DFT results

[PBEsol] LiCuP2 (C2/m): energy of formation = -0.16 eV/atom
[r2SCAN] Sc3Au2Zn intermetallic (P4/mmm): energy of formation = -0.73 eV/atom
[PET-OMat-S (machine-learned potential)] LuRu3B2 (P6/mmm): energy of formation = -0.46 eV/atom
[r2SCAN] Zn3Pb3Se5Te (P3m1): energy of formation = -0.56 eV/atom
[r2SCAN+SOC] WHfSi2C4 (P3m1): energy of formation = 0.02 eV/atom
[r2SCAN+SOC] Hf3VC4 (I4/mmm): energy of formation = -0.89 eV/atom
[PBEsol] Ta2NbRh (P4/mmm): energy of formation = -0.27 eV/atom
[r2SCAN+D3(BJ)-ATM] Lu3YSb2Te2 (Cm): energy of formation = -1.37 eV/atom